Compound & Space group & Functional & Rms displacement at 298 K (Cr, a) [Å] & Rms displacement at 298 K (Cr, b) [Å] & Rms displacement at 298 K (Cr, c) [Å] & Rms displacement at 298 K (V, a) [Å] & Rms displacement at 298 K (V, b) [Å] & Rms displacement at 298 K (V, c) [Å] \\
\hline
orthorhombic CrVO$_{4}$ & No. 63 & r2SCAN+U & 0.061 & 0.065 & 0.060 & 0.057 & 0.060 & 0.068 \\